Calculated properties

trigonal Zr3C2 (zirconium carbide) [P-3m1, #164]
functional: r²SCAN
remark: metallic, and in good metals electrons carry most of the heat
electronic thermal conductivity by Wiedemann Franz at 300 K: 19 W/(m K)
bulk over shear modulus: 2.65
longitudinal sound speed: 5.92 km/s
transverse sound speed: 2.97 km/s
mean sound speed: 3.33 km/s
Debye temperature: 395 K
minimum lattice thermal conductivity: 1.0 W/(m K)

monoclinic Sc3Se2S2 [C2/m, #12]
functional: r²SCAN
remark: metallic, and in good metals electrons carry most of the heat
electronic thermal conductivity by Wiedemann Franz at 300 K: 22 W/(m K)
bulk over shear modulus: 1.43
longitudinal sound speed: 5.69 km/s
transverse sound speed: 3.42 km/s
mean sound speed: 3.79 km/s
Debye temperature: 407 K
minimum lattice thermal conductivity: 0.91 W/(m K)

tetragonal Zr2TaC3 (zirconium tantalum carbide) [I4/mmm, #139]
functional: r²SCAN
remark: metallic, and in good metals electrons carry most of the heat
electronic thermal conductivity by Wiedemann Franz at 300 K: 38 W/(m K)
bulk over shear modulus: 1.30
longitudinal sound speed: 7.70 km/s
transverse sound speed: 4.74 km/s
mean sound speed: 5.23 km/s
Debye temperature: 674 K
minimum lattice thermal conductivity: 1.8 W/(m K)

WMo [C2/m]
functional: r²SCAN
remark: metallic, and in good metals electrons carry most of the heat
electronic thermal conductivity by Wiedemann Franz at 300 K: 130 W/(m K)
bulk over shear modulus: 2.06
longitudinal sound speed: 5.76 km/s
transverse sound speed: 3.12 km/s
mean sound speed: 3.48 km/s
Debye temperature: 414 K
minimum lattice thermal conductivity: 1.1 W/(m K)

tetragonal Mg3Pt12Sb (magnesium platinum antimonide) [P4/mmm, #123]
functional: r²SCAN
remark: metallic, and in good metals electrons carry most of the heat
electronic thermal conductivity by Wiedemann Franz at 300 K: 22 W/(m K)
bulk over shear modulus: 2.79
longitudinal sound speed: 4.26 km/s
transverse sound speed: 2.10 km/s
mean sound speed: 2.35 km/s
Debye temperature: 281 K
minimum lattice thermal conductivity: 0.76 W/(m K)

orthorhombic Sc4As3S [Cmmm, #65]
functional: r²SCAN
remark: metallic, and in good metals electrons carry most of the heat
electronic thermal conductivity by Wiedemann Franz at 300 K: 44 W/(m K)
bulk over shear modulus: 1.44
longitudinal sound speed: 6.31 km/s
transverse sound speed: 3.79 km/s
mean sound speed: 4.19 km/s
Debye temperature: 461 K
minimum lattice thermal conductivity: 1.1 W/(m K)

L10 platinum manganese
functional: r²SCAN
remark: metallic, and in good metals electrons carry most of the heat
electronic thermal conductivity by Wiedemann Franz at 300 K (PBEsol): 67 W/(m K)
bulk over shear modulus: 1.91
longitudinal sound speed: 4.68 km/s
transverse sound speed: 2.59 km/s
mean sound speed: 2.89 km/s
Debye temperature: 351 K
minimum lattice thermal conductivity: 0.91 W/(m K)

cubic PtSnGe (platinum tin germanide) [F-43m, #216]
functional: r²SCAN
remark: metallic, and in good metals electrons carry most of the heat
electronic thermal conductivity by Wiedemann Franz at 300 K: 39 W/(m K)
bulk over shear modulus: 6.05
longitudinal sound speed: 3.69 km/s
transverse sound speed: 1.36 km/s
mean sound speed: 1.54 km/s
Debye temperature: 168 K
minimum lattice thermal conductivity: 0.48 W/(m K)

Mg2Ni3As [R-3m]
functional: r²SCAN
remark: metallic, and in good metals electrons carry most of the heat
electronic thermal conductivity by Wiedemann Franz at 300 K: 52 W/(m K)
bulk over shear modulus: 1.87
longitudinal sound speed: 6.04 km/s
transverse sound speed: 3.38 km/s
mean sound speed: 3.76 km/s
Debye temperature: 471 K
minimum lattice thermal conductivity: 1.3 W/(m K)

orthorhombic ScMoGe (scandium molybdenum germanide) [Pnma, #62]
functional: r²SCAN
remark: metallic, and in good metals electrons carry most of the heat
electronic thermal conductivity by Wiedemann Franz at 300 K (PBEsol): 23 W/(m K)
bulk over shear modulus: 1.68
longitudinal sound speed: 6.15 km/s
transverse sound speed: 3.54 km/s
mean sound speed: 3.94 km/s
Debye temperature: 452 K
minimum lattice thermal conductivity: 1.1 W/(m K)

tetragonal FeCo4 intermetallic [I4/m, #87]
functional: r²SCAN
remark: metallic, and in good metals electrons carry most of the heat
electronic thermal conductivity by Wiedemann Franz at 300 K (PBEsol): 220 W/(m K)
bulk over shear modulus: 1.84
longitudinal sound speed: 6.33 km/s
transverse sound speed: 3.55 km/s
mean sound speed: 3.95 km/s
Debye temperature: 527 K
minimum lattice thermal conductivity: 1.5 W/(m K)

tetragonal ZrCu2Si2 (zirconium copper silicide) [I4/mmm, #139]
functional: r²SCAN
remark: metallic, and in good metals electrons carry most of the heat
electronic thermal conductivity by Wiedemann Franz at 300 K: 28 W/(m K)
bulk over shear modulus: 2.02
longitudinal sound speed: 6.34 km/s
transverse sound speed: 3.46 km/s
mean sound speed: 3.86 km/s
Debye temperature: 474 K
minimum lattice thermal conductivity: 1.3 W/(m K)

cubic ordered Hf0.25Ti0.75N [Pm-3m, #221]
functional: r²SCAN
remark: metallic, and in good metals electrons carry most of the heat
electronic thermal conductivity by Wiedemann Franz at 300 K: 34 W/(m K)
bulk over shear modulus: 1.52
longitudinal sound speed: 8.35 km/s
transverse sound speed: 4.94 km/s
mean sound speed: 5.48 km/s
Debye temperature: 754 K
minimum lattice thermal conductivity: 2.2 W/(m K)

orthorhombic ordered Hf0.5Ti1.5N [Amm2, #38]
functional: r²SCAN
remark: metallic, and in good metals electrons carry most of the heat
electronic thermal conductivity by Wiedemann Franz at 300 K: 26 W/(m K)
bulk over shear modulus: 1.87
longitudinal sound speed: 6.96 km/s
transverse sound speed: 3.89 km/s
mean sound speed: 4.33 km/s
Debye temperature: 547 K
minimum lattice thermal conductivity: 1.5 W/(m K)

tetragonal LaZn3Si (lanthanum zinc silicide) [I4mm, #107]
functional: r²SCAN
remark: metallic, and in good metals electrons carry most of the heat
electronic thermal conductivity by Wiedemann Franz at 300 K: 31 W/(m K)
bulk over shear modulus: 1.49
longitudinal sound speed: 5.01 km/s
transverse sound speed: 2.98 km/s
mean sound speed: 3.30 km/s
Debye temperature: 370 K
minimum lattice thermal conductivity: 0.86 W/(m K)

cubic Ni8N (nickel nitride) [Fm-3m, #225]
functional: r²SCAN
remark: metallic, and in good metals electrons carry most of the heat
electronic thermal conductivity by Wiedemann Franz at 300 K (PBEsol): 28 W/(m K)
bulk over shear modulus: 3.22
longitudinal sound speed: 5.95 km/s
transverse sound speed: 2.79 km/s
mean sound speed: 3.14 km/s
Debye temperature: 432 K
minimum lattice thermal conductivity: 1.4 W/(m K)

MgAl5 [P1]
functional: r²SCAN
remark: metallic, and in good metals electrons carry most of the heat
electronic thermal conductivity by Wiedemann Franz at 300 K (PBEsol): 150 W/(m K)
bulk over shear modulus: 2.85
longitudinal sound speed: 6.51 km/s
transverse sound speed: 3.18 km/s
mean sound speed: 3.58 km/s
Debye temperature: 415 K
minimum lattice thermal conductivity: 1.1 W/(m K)

TaNiRuPt [Pmmm]
functional: r²SCAN
remark: metallic, and in good metals electrons carry most of the heat
electronic thermal conductivity by Wiedemann Franz at 300 K: 34 W/(m K)
bulk over shear modulus: 1.93
longitudinal sound speed: 5.41 km/s
transverse sound speed: 2.99 km/s
mean sound speed: 3.34 km/s
Debye temperature: 411 K
minimum lattice thermal conductivity: 1.1 W/(m K)

monoclinic Y2CuAl3 intermetallic [Cm, #8]
functional: r²SCAN
remark: metallic, and in good metals electrons carry most of the heat
electronic thermal conductivity by Wiedemann Franz at 300 K: 16 W/(m K)
bulk over shear modulus: 1.44
longitudinal sound speed: 5.97 km/s
transverse sound speed: 3.58 km/s
mean sound speed: 3.97 km/s
Debye temperature: 433 K
minimum lattice thermal conductivity: 0.98 W/(m K)

CoPtSi4 [P4/mmm]
functional: r²SCAN
remark: metallic, and in good metals electrons carry most of the heat
electronic thermal conductivity by Wiedemann Franz at 300 K: 51 W/(m K)
bulk over shear modulus: 3.00
longitudinal sound speed: 6.00 km/s
transverse sound speed: 2.88 km/s
mean sound speed: 3.24 km/s
Debye temperature: 399 K
minimum lattice thermal conductivity: 1.1 W/(m K)

Ba3Al5 [P63/mmc]
functional: r²SCAN
remark: metallic, and in good metals electrons carry most of the heat
electronic thermal conductivity by Wiedemann Franz at 300 K: 5.5 W/(m K)
bulk over shear modulus: 1.71
longitudinal sound speed: 4.07 km/s
transverse sound speed: 2.33 km/s
mean sound speed: 2.59 km/s
Debye temperature: 250 K
minimum lattice thermal conductivity: 0.51 W/(m K)

Fe2P-type Pd2Ge
functional: r²SCAN
remark: metallic, and in good metals electrons carry most of the heat
electronic thermal conductivity by Wiedemann Franz at 300 K: 44 W/(m K)
bulk over shear modulus: 3.90
longitudinal sound speed: 4.63 km/s
transverse sound speed: 2.02 km/s
mean sound speed: 2.28 km/s
Debye temperature: 275 K
minimum lattice thermal conductivity: 0.79 W/(m K)

hexagonal ScTi5 intermetallic [P-62m, #189]
functional: r²SCAN
remark: metallic, and in good metals electrons carry most of the heat
electronic thermal conductivity by Wiedemann Franz at 300 K: 12 W/(m K)
bulk over shear modulus: 1.79
longitudinal sound speed: 5.94 km/s
transverse sound speed: 3.36 km/s
mean sound speed: 3.74 km/s
Debye temperature: 422 K
minimum lattice thermal conductivity: 1.0 W/(m K)

hexagonal LaNiZn4 intermetallic [P-6m2, #187]
functional: r²SCAN
remark: metallic, and in good metals electrons carry most of the heat
electronic thermal conductivity by Wiedemann Franz at 300 K: 21 W/(m K)
bulk over shear modulus: 2.22
longitudinal sound speed: 4.44 km/s
transverse sound speed: 2.36 km/s
mean sound speed: 2.63 km/s
Debye temperature: 305 K
minimum lattice thermal conductivity: 0.77 W/(m K)

tetragonal NiRhSn4 intermetallic [P4/mmm, #123]
functional: r²SCAN
remark: metallic, and in good metals electrons carry most of the heat
electronic thermal conductivity by Wiedemann Franz at 300 K: 52 W/(m K)
bulk over shear modulus: 2.62
longitudinal sound speed: 4.27 km/s
transverse sound speed: 2.15 km/s
mean sound speed: 2.41 km/s
Debye temperature: 262 K
minimum lattice thermal conductivity: 0.63 W/(m K)

orthorhombic dinickel silicide [Pnma, #62]
functional: r²SCAN
remark: metallic, and in good metals electrons carry most of the heat
electronic thermal conductivity by Wiedemann Franz at 300 K: 40 W/(m K)
bulk over shear modulus: 3.00
longitudinal sound speed: 6.41 km/s
transverse sound speed: 3.08 km/s
mean sound speed: 3.46 km/s
Debye temperature: 469 K
minimum lattice thermal conductivity: 1.4 W/(m K)

CrSi2-type HfSn2
functional: r²SCAN
remark: metallic, and in good metals electrons carry most of the heat
electronic thermal conductivity by Wiedemann Franz at 300 K: 38 W/(m K)
bulk over shear modulus: 1.66
longitudinal sound speed: 4.21 km/s
transverse sound speed: 2.44 km/s
mean sound speed: 2.71 km/s
Debye temperature: 286 K
minimum lattice thermal conductivity: 0.64 W/(m K)

Hf2CSe [P63/mmc]
functional: r²SCAN
remark: metallic, and in good metals electrons carry most of the heat
electronic thermal conductivity by Wiedemann Franz at 300 K: 47 W/(m K)
bulk over shear modulus: 1.40
longitudinal sound speed: 5.30 km/s
transverse sound speed: 3.20 km/s
mean sound speed: 3.54 km/s
Debye temperature: 420 K
minimum lattice thermal conductivity: 1.0 W/(m K)

cubic AuZnIn intermetallic [F-43m, #216]
functional: r²SCAN
remark: metallic, and in good metals electrons carry most of the heat
electronic thermal conductivity by Wiedemann Franz at 300 K: 95 W/(m K)
bulk over shear modulus: 5.82
longitudinal sound speed: 3.26 km/s
transverse sound speed: 1.22 km/s
mean sound speed: 1.38 km/s
Debye temperature: 149 K
minimum lattice thermal conductivity: 0.42 W/(m K)

trigonal HfZrO (hafnium zirconium oxide) [P3m1, #156]
functional: r²SCAN
remark: metallic, and in good metals electrons carry most of the heat
electronic thermal conductivity by Wiedemann Franz at 300 K: 31 W/(m K)
bulk over shear modulus: 1.72
longitudinal sound speed: 5.63 km/s
transverse sound speed: 3.22 km/s
mean sound speed: 3.58 km/s
Debye temperature: 425 K
minimum lattice thermal conductivity: 1.1 W/(m K)

trigonal LiYCu2P2 (lithium yttrium copper phosphide) [P-3m1, #164]
functional: r²SCAN
remark: metallic, and in good metals electrons carry most of the heat
electronic thermal conductivity by Wiedemann Franz at 300 K: 18 W/(m K)
bulk over shear modulus: 1.52
longitudinal sound speed: 5.79 km/s
transverse sound speed: 3.43 km/s
mean sound speed: 3.80 km/s
Debye temperature: 459 K
minimum lattice thermal conductivity: 1.2 W/(m K)

orthorhombic NbAl intermetallic [Cmmm, #65]
functional: r²SCAN
remark: metallic, and in good metals electrons carry most of the heat
electronic thermal conductivity by Wiedemann Franz at 300 K: 73 W/(m K)
bulk over shear modulus: 2.05
longitudinal sound speed: 6.52 km/s
transverse sound speed: 3.55 km/s
mean sound speed: 3.96 km/s
Debye temperature: 461 K
minimum lattice thermal conductivity: 1.2 W/(m K)